Formula & Case & Theory & Result \\
\hline
second transition state for cleavage of the Hf–O bond in the HfO$_2$ cluster model Hf(OH)$_3$-OHf(OH)$_3$ by HF$_2$⁻ in water & 4 further explicit waters, etchant at 1 mol/L, a path on which the metal first binds the new group; at this point: Hf-F forms & ωB97M-V/SMD//B3LYP-D4 & Hf-O Wiberg bond order (bond to the leaving group) 0.44; intrinsic atomic orbital charge on the central Hf 1.74 e; intrinsic atomic orbital charge on the leaving O -0.83 e; Hf-F Wiberg bond order (forming bond) 0.09 \\
first intermediate in the cleavage of the Hf–O bond of the HfO$_2$ cluster model Hf(OH)$_3$-OHf(OH)$_3$ by H$_3$PO$_4$ in aqueous solution & 2 further explicit waters, etchant at 1 mol/L, a path on which the metal first binds the new group; at this point: with the bond whole and a new group other than water on the metal & ωB97M-V/SMD//B3LYP-D4 & Hf-O Wiberg bond order (bond to the leaving group) 0.84; intrinsic atomic orbital charge on the central Hf 1.73 e; intrinsic atomic orbital charge on the leaving O -0.84 e \\